DFT results

According to rev-vdW-DF2, the band of the O-H stretch of weakly hydrogen-bonded OH bonded to Si (the higher in wavenumber of 2 such; 2 modes per cell) at the reacting site before the step Ru(chd)(CO)3 → Ru(chd)(CO)2* + CO (chd = 1,3-cyclohexadiene) on α-cristobalite SiO2(101) with 4.9 single silanols per nm² (1.6 nm² cell) (remark: not checked against measurements) has an infrared intensity I_⊥ (per cell, field perpendicular to the surface plane) of 6.1 km/mol.

According to PBEsol on HSE06 geometries, a complex of a Sc-on-Hf substitution and a Ta-on-Hf substitution (ScHf–TaHf) in m-hafnium(IV) oxide (charge +1, spin 1/2, about C1 symmetry, nucleus: Sc with 7 O at 2.05 to 2.31 Å, part of the defect, 2.19 Å from the atom with the most spin) has an integrated spin magnetization in the atom's Voronoi volume of -0.009 electrons.